Calculated properties

- alpha-alumina (#167), pair made of a carbon-on-aluminum substitution and a carbon-on-aluminum substitution, charge +4, Ci symmetry, local vibrational mode: the 2nd highest of 6, shared by the defect's C and C: r2SCAN (remark: its lab check passed, but had no case like this) ω_harm 1499 cm⁻¹, harmonic LVM frequency ω of the doubly ¹³C-labeled defect (both ¹²C replaced) 1457 cm⁻¹
- β-Si3N4(0001) with 6.0 NH2/nm² and 6.0 NH/nm², band of the wag of CH2 bonded to two C (mixed with the bend of CH bonded to two C and Ru; the higher in wavenumber of 2 such; one mode per cell) at the reacting site after the step Ru(chd)(CO)3 → Ru(chd)(CO)2* + CO (chd = 1,3-cyclohexadiene), 1.5 nm² supercell: rev-vdW-DF2 (remark: such values missed their lab check in r2SCAN+rVV10; the product may have lower forms) harmonic vibrational wavenumber ν̃ 1290 cm⁻¹
- hydroxylated monoclinic HfO2(-111) slab carrying 2.3 bridging and 2.3 terminal OH groups per square nanometer, band of the skeletal bend at S bonded to C and three O (mixed with the bend of OH bonded to two Hf; the higher in wavenumber of 2 such; 4 modes per cell) at the reacting site after the step OH* + MeSO3H → O3SMe* + H2O, 1.3 nm² supercell: PBEsol (remark: such values missed their lab check in r2SCAN+rVV10; the product may have lower forms) intensity-weighted ⟨ν̃_harm⟩ 522 cm⁻¹
- α-cristobalite SiO2(101) with 4.9 single silanols per nm², band of the symmetric Mo-Cl stretch of Cl bonded to Mo (one mode per cell) at the reacting site after the step O-H* + MoCl5 → O-MoCl4* + HCl, 1.6 nm² cell: rev-vdW-DF2 (remark: such values missed their lab check in r2SCAN+rVV10; the product may have lower forms; less sure, as it couples to atoms that were held) harmonic vibrational wavenumber ν̃ 391 cm⁻¹